Calculated properties

## rock salt MgO, Mg-site Sn, charge +1, spin 1/2, about Oh symmetry, nucleus: Mg with 6 O at 2.09 to 2.11 Å, 5.96 Å from the atom with the most spin, mean of 12 alike
PBEsol on HSE06 geometries results
remark: this charge is never the stable one
quadrupole coupling eQVzz/h of ²⁵Mg: 0.18 MHz
net spin on the atom (in its Voronoi cell): 0.001 electrons

## α-quartz SiO2 in P3221, Mg on Si's site next to S on O's site, charge -1, spin 1/2, about C1 symmetry, nucleus: Mg with 3 O at 1.83 to 1.89 Å and 1 S at 2.53 Å, part of the defect, 2.53 Å from the atom with the most spin
PBEsol on HSE06 geometries results
quadrupole coupling eQVzz/h of ²⁵Mg: 25.4 MHz
net spin on the atom (in its Voronoi cell): -0.002 electrons

## zinc blende GaP, defect pair of Ga-site Mg and Ga-site Zn, charge -1, spin 1/2, about Cs symmetry, nucleus: Mg with 4 P at 2.45 to 2.52 Å, part of the defect, 2.52 Å from the atom with the most spin
r2SCAN on HSE06 geometries results
remark: probably depends on the cell's size
quadrupole coupling eQVzz/h of ²⁵Mg: 4.21 MHz
net spin on the atom (in its Voronoi cell): 0.034 electrons

## hexagonal GeO2, Ge-site Mg, charge -1, spin 1/2, about C2 symmetry, nucleus: Mg with 4 O at 1.87 to 1.97 Å, part of the defect, 1.96 Å from the atom with the most spin
DD-PBE0 on HSE06 geometries results
quadrupole coupling eQVzz/h of ²⁵Mg: 14.9 MHz
net spin on the atom (in its Voronoi cell): -0.011 electrons

## HfZrO4 in No. 7, defect pair of Hf-site Mg and Hf-site W, polar orthorhombic phase, Hf and Zr in alternate (001) planes, charge -1, spin 1/2, about C1 symmetry, nucleus: Mg with 6 O at 2.07 to 2.26 Å, part of the defect, 3.64 Å from the atom with the most spin
HSE06 results
remark: the sign means little, as η is near 1
quadrupole coupling eQVzz/h of ²⁵Mg: -4.73 MHz
field-gradient asymmetry η: 1

## w-AlN, defect pair of Al-site Mg and Al-site Zn, charge 0, spin 1, about Cs symmetry, nucleus: Mg with 4 N at 2.00 to 2.06 Å, part of the defect, 2.06 Å from the atom with the most spin
HSE06 results
quadrupole coupling eQVzz/h of ²⁵Mg: 8.36 MHz
field-gradient asymmetry η: 0.64
net spin on the atom (in its Voronoi cell): 0.006 electrons
net s spin on the atom (in its PAW sphere): -0.002 electrons
net p spin on the atom (in its PAW sphere): 0.002 electrons
net d spin on the atom (in its PAW sphere): 0.003 electrons

## rutile TiO2, defect pair of Ti-site Mg and Ti-site Mg, charge -1, spin 1/2, about C1 symmetry, nucleus: Mg with 6 O at 1.98 to 2.25 Å, part of the defect, 2.96 Å from the atom with the most spin
PBEsol on HSE06 geometries results
remark: this charge is never the stable one
quadrupole coupling eQVzz/h of ²⁵Mg: 7.66 MHz
net spin on the atom (in its Voronoi cell): 0.008 electrons

## α-Al2O3 in No. 167, defect pair of Al-site C and Al-site Mg, charge +2, spin 1, about C1 symmetry, nucleus: Mg with 6 O at 1.94 to 2.25 Å, part of the defect, 1.97 Å from the atom with the most spin
DD-PBE0 on HSE06 geometries results
remark: the sign means little, as η is near 1
quadrupole coupling eQVzz/h of ²⁵Mg: 6.09 MHz

## wurtzite GaN in P63mc, Be on Ga's site next to Mg on Ga's site, charge -1, spin 1/2, about C1 symmetry, nucleus: Mg with 4 N at 2.01 to 2.21 Å, part of the defect, 2.21 Å from the atom with the most spin
HSE06 results
quadrupole coupling eQVzz/h of ²⁵Mg: 16.2 MHz
field-gradient asymmetry η: 0.16
net spin on the atom (in its Voronoi cell): 0.033 electrons
net s spin on the atom (in its PAW sphere): -0.001 electrons
net p spin on the atom (in its PAW sphere): 0.009 electrons
net d spin on the atom (in its PAW sphere): 0.004 electrons

## β-Si3N4, defect pair of Si-site Mg and Si on the N site, charge -2, spin 1/2, on the N site with 3 Si at a mean 1.74 Å, about Cs symmetry, nucleus: Mg with 4 N at 1.89 to 2.29 Å and 1 Si at 2.46 Å, part of the defect, 2.46 Å from the atom with the most spin
HSE06 results
quadrupole coupling eQVzz/h of ²⁵Mg: 21.4 MHz
field-gradient asymmetry η: 0.01
net spin on the atom (in its Voronoi cell): 0.108 electrons
net s spin on the atom (in its PAW sphere): 0.004 electrons
net p spin on the atom (in its PAW sphere): 0.013 electrons
net d spin on the atom (in its PAW sphere): 0.009 electrons

## monoclinic Ga2O3, defect pair of Ga-site Fe and Ga-site Mg, charge 0, spin 2, on the Ga site with 6 O at a mean 2.00 Å and the Ga site with 6 O at a mean 2.00 Å, about C1 symmetry, nucleus: Mg with 6 O at 1.99 to 2.16 Å, part of the defect, 3.05 Å from the atom with the most spin
HSE06 results
quadrupole coupling eQVzz/h of ²⁵Mg: 7.57 MHz
field-gradient asymmetry η: 0.64
net spin on the atom (in its Voronoi cell): 0.004 electrons
net s spin on the atom (in its PAW sphere): 0.001 electrons
net p spin on the atom (in its PAW sphere): 0.001 electrons